Q: What does LDA give for the (001) face of HfZr$_2$CN$_2$ (space group I4/mmm, no. 139) (t$_{film}$ = 13.8 Å)?
A: The work function is 2.5 eV.

Task: estimate the SOGGA result for the (110) face of TiRh$_2$Al$_3$ (space group P4/mmm, no. 123) (t$_{film}$ = 8.3 Å).
Answer: calculated E$_g$ 0.0 eV

Task: estimate the r2SCAN result for a neutral bismuth vacancy (VBi) in YBiO$_2$F$_2$ (space group P$\bar{4}$m2, no. 115) (24-site supercell).
Answer: calculated widest gap in the density of states around E$_F$ 3.119 eV and calculated E$_{gap}$ (HOMO-LUMO) 0.000 eV

Task: estimate the PBEsol+DMFT result for CaCoNiGe$_2$ (space group I$\bar{4}$m2, no. 119).
Answer: largest long-lived d-shell local moment in the paramagnetic state 0.381 μB, maximum instantaneous local moment of a d shell 1.428 μB and quasiparticle mass enhancement 1.480

Q: What does TPSSh give for a substitutional iron impurity at the germanium site (FeGe) (6-fold site) in orthorhombic CaGe$_2$O$_5$ (site fraction 1/8) (remark: doubtful: the result may owe much to the strain of another method's geometry)?
A: The calculated widest gap in the density of states around E$_F$ is 2.391 eV and the calculated E$_{gap}$ (HOMO-LUMO) is 2.391 eV.

Task: estimate the PET-MAD-S 1.6 (machine-learned potential) result for Sc$_2$Te (space group C2/m, no. 12).
Answer: frequency of the lowest Γ-point optical mode (negative values denote imaginary frequencies) 49.41 cm^-1

Q: What does PBEsol give for a substitutional antimony impurity at the tin site (SbSn) (3-fold site) in Sr$_3$Zn$_2$Sn$_4$ (space group C2/m, no. 12) (site fraction 1/12)?
A: The ΔE$_{sub}$ is -0.1 eV.

Task: estimate the BEEF-vdW result for Sc$_3$Ir$_2$NiSn$_3$ (space group P31m, no. 157).
Answer: density of states within about 0.4 eV of the Fermi energy 0.374 states/eV per atom

Task: estimate the r2SCAN result for Pt$_2$Cu$_4$Al$_9$ (space group R3, no. 146).
Answer: cell parameter a 7.231 Å and cell length c 15.02 Å

Q: What does HSE12s give for Sr$_3$Ag$_3$Zn$_7$Ga (space group P1, no. 1) (two solute atoms far from each other) (remark: doubtful: it includes the strain energy of another functional's geometry)?
A: The binding energy E$_b$ of the defect pair (negative for attraction) is 0.037 eV.

Task: estimate the r2SCAN result for Sc$_3$Ir$_2$Cu (space group P4/mmm, no. 123).
Answer: density of states within about 0.4 eV of the Fermi energy 0.441 states/eV per atom

Task: estimate the HSE06 result for the (010) face of GaAl$_2$Sb$_3$ (space group Cc, no. 9) (t$_{film}$ = 6.5 Å).
Answer: E$_{vac}$ − E$_{CBM}$ 4.7 eV

Q: What does LDA give for RbI$_3$ (rubidium triiodide) (space group Pnma, no. 62)?
A: The calculated E$_g$ is 1.9 eV.

Q: What does HISS give for the (010) face of IrP$_2$ (iridium diphosphide) (space group P2$_1$/c, no. 14) (t$_{film}$ = 8.7 Å)?
A: The calculated E$_g$ is 0.0 eV.
Experiment gives bulk IrP2 (P21/c) an optical gap of 1.1 eV (300 K, direct).

Q: What does HSE06 give for a substitutional oxygen impurity at the nitrogen site (ON) in YZr$_4$N$_4$ (space group I4/m, no. 87) (site fraction 1/16)?
A: The density of states within about 0.4 eV of the Fermi energy is 0.288 states/eV per atom.

Task: estimate the PBEsol+DMFT result for the (110) face of RuFeIr$_4$ (space group Pmmm, no. 47) (t$_{film}$ = 6.5 Å).
Answer: largest long-lived d-shell local moment in the paramagnetic state 1.972 μB, maximum instantaneous local moment of a d shell 2.502 μB and quasiparticle mass enhancement 2.232